Calculated properties

formula & space group & system & theory & remark & result & expt. \\
\hline
MgRuPtGa & Pmmm & - & r²SCAN & - & electric field gradient V$_{zz}$ at Pt 19.4 ×10²¹ V/m²; EFG asymmetry (Pt) 0.02 & - \\
IrRh$_2$MgO$_6$ & R3 & - & r²SCAN & - & magnitude of e²qQ/h at the Ir site 626 MHz; highest-frequency Ir NQR line 313 MHz & - \\
CuCaTeF & P4/nmm & CB electrons & HSE06 with spin–orbit coupling & - & Seebeck coefficient (1e+18 cm⁻³ doping, 900 K) -782 μV K⁻¹; Seebeck coefficient (1e+19 cm⁻³ doping, 900 K) -584 μV K⁻¹; Seebeck coefficient (1e+20 cm⁻³ doping, 900 K) -387 μV K⁻¹; Seebeck coefficient (1e+21 cm⁻³ doping, 900 K) -202 μV K⁻¹ & - \\
Mg2InSbN4 & Pmn21 & W on Sb's site, in equilibrium with the phases into which the crystal would decompose & r2SCAN with HSE06 band edges & further charges may be stable & ΔH$_f$ (E$_F$ = E$_{VBM}$ + E$_g$/2) -0.06 eV & - \\
Ir$_2$VNb$_5$ & P-4m2 & - & r²SCAN & - & electric field gradient V$_{zz}$ at Ir -2.25 ×10²¹ V/m²; EFG asymmetry (Ir) 0.98 & - \\
FeLi$_4$N$_2$ & P-1 & - & r2SCAN shifted to the HSE06 gap & - & theoretical offset of the absorption onset above the band gap 0.07 eV; direct absorption onset at α = 10 μm⁻¹ 2.04 eV; α$_{direct}$ at λ = 589 nm 16 per μm; photovoltaic efficiency limit of a 0.5 μm film from direct optical transitions 27.3 % & - \\
Pb(111)/Li$_3$PO$_4$(010) interface & - & - & r2SCAN+rVV10 & - & vertical distance across the interface 3.02 Å & - \\
Y2MnFe & R3m & - & r²SCAN & - & molecular-field ordering temperature 1370 K; Curie–Weiss temperature -2400 K & - \\
amorphous AlN & - & iridium-for-aluminum substitution (IrAl) & HSE06 & this method missed its lab check in oxides; a learned potential made the glass & standard deviation over sites of the vertical charge transition level above the VBM, charge -2 to -1 0.52 eV & - \\
Ca$_8$AsP$_3$I$_4$ & R-3m & manganese-for-calcium substitution (MnCa), Wyckoff site 18h, x = 0.16, y = 0.84, z = 0.6, growth conditions giving the lowest defect formation energy & r2SCAN+rVV10 with HSE06 band edges & - & formation energy at the VBM for charge state +2 0.49 eV; formation energy at the VBM for charge state +1 0.44 eV; formation energy at the VBM for charge state 0 0.78 eV & - \\
OsSmBa$_2$O$_6$ & Fm-3m & osmium-189 Mössbauer spectra & r²SCAN & - & quadrupolar coupling constant at the Os nucleus -0.12 mm/s; electric field gradient V$_{zz}$ at Os -0.162 ×10²¹ V/m²; EFG asymmetry (Os) 0.00 & - \\
PdMg$_2$ & Fd-3m & - & r²SCAN & - & first (lowest) plasmon energy 8.65 eV & - \\
Ta$_6$YCl$_{18}$ & R-3 & - & r2SCAN+rVV10 & - & E$_{hull}$ 0.0 meV/atom; cohesion energy 4.90 eV per atom; density 4.85 g/cm³; energy of formation including the spin-orbit interaction -1.776 eV per atom & - \\
Zn$_5$Ir$_4$ & I4/mmm & iridium-193 Mössbauer spectra & r²SCAN & - & Ir quadrupole splitting 1.05 mm/s; electric field gradient V$_{zz}$ at Ir 6.76 ×10²¹ V/m²; EFG asymmetry (Ir) 0.24 & - \\
U3Pd3Sb4 & I-43d & - & r²SCAN & - & mean Bader effective charge Q$_B$ of U 1.62 e; mean Bader effective charge Q$_B$ of Pd -0.93 e; mean Bader effective charge Q$_B$ of Sb -0.52 e & - \\
FeAs$_3$O$_9$ & Cc & - & r2SCAN+U & - & one-dimensional rms displacement of Fe atoms at 0 K 0.041 Å; one-dimensional rms displacement of As atoms at 0 K 0.037 Å; one-dimensional rms displacement of O atoms at 0 K 0.063 Å & - \\
double perovskite NbDySr$_2$O$_6$ & - & tungsten-for-niobium substitution (WNb), at the chemical potential limit most favorable to the defect & r2SCAN with HSE06 band edges & - & ΔH$_f$ (E$_F$ = E$_{VBM}$ + E$_g$/2) -1.24 eV & - \\
In$_3$ZnPt$_2$Y$_3$ & P-62m & - & r²SCAN & - & electric field gradient V$_{zz}$ at Pt 35.7 ×10²¹ V/m²; EFG asymmetry (Pt) 0.00 & - \\
ordered SrTe$_{0.8}$S$_{0.2}$ & I4/mmm & - & HSE06 with spin–orbit coupling & - & thermoelectric power of the undoped crystal parallel to the a axis at 900 K -279 μV K⁻¹; intrinsic Seebeck coefficient along the c axis at 900 K -1037 μV K⁻¹ & - \\
La2OSeF2 & R-3m & Cl on O's site, in the growth that favours it most & r2SCAN with HSE06 band edges & - & ΔH$_f$ (E$_F$ = E$_{VBM}$ + E$_g$/2) 0.53 eV & - \\
KAcCuO3 & C2/m & - & r2SCAN shifted to the HSE06 gap & - & Abbe value 8.1 & - \\
BiLuO$_3$ & Pnma & nickel-for-lutetium substitution (NiLu), at the chemical potential limit most favorable to the defect & r2SCAN with HSE06 band edges & - & ΔH$_f$ (E$_F$ = E$_{VBM}$ + E$_g$/2) 0.07 eV & - \\
Ir$_4$Cu$_3$O$_{12}$ & Im-3 & - & r²SCAN & - & modulus of the Ir atomic spin moment with SO coupling 0.05 μ_B; total spin magnetic moment with spin-orbit coupling 2.15 μB per formula unit & - \\
HgPd$_3$ & I4/mmm & - & r²SCAN & - & electric field gradient V$_{zz}$ at Hg -0.01 ×10²¹ V/m² & - \\
Co$_5$Mg$_2$B$_4$ & Fmmm & - & r2SCAN with spin–orbit coupling & - & magnetocrystalline anisotropy constant 0.22 MJ/m³; E$_{MAE}$ 0.076 meV per magnetic atom & - \\
amorphous silicon lanthanum aluminum oxide (La/(Si+La+Al) = 0.25, Al/(Si+La+Al) = 0.1) & - & - & r2SCAN+U with HSE06's shift & a learned potential made the glass & theoretical optical band gap E$_g$ from the Tauc plot 6.596 eV; index of refraction at 633 nm 1.665 & - \\
Pb(111)/NaCl(110) interface & - & - & r2SCAN+rVV10 & - & vertical distance across the interface 3.20 Å & - \\
Co$_6$La$_{12}$Ge & Im-3 & - & r2SCAN with spin–orbit coupling & - & magnetocrystalline anisotropy constant 0.028 MJ/m³; E$_{MAE}$ 0.015 meV per magnetic atom & - \\
layered perovskite IrSr$_2$O$_4$ & - & - & r²SCAN & - & Curie–Weiss temperature 313 K & Curie-Weiss temperature = 236 K (temperature-independent susceptibility subtracted) \\
Ba2ThIrO6 & Fm-3m & - & r²SCAN & - & density of states at the Fermi energy including spin-orbit interaction 0.10 per eV per atom & - \\
Zr3VRu4 & P4/mmm & - & r²SCAN & - & Néel point 112 K; Curie–Weiss temperature -65 K & - \\
Cu$_2$Mg & Fd-3m & - & BEEF-vdW & - & longitudinal sound velocity 4.81 km/s; shear wave velocity 2.48 km/s; θ$_D$ 334 K & Debye temperature = 336 K (C15, from elastic constants) \\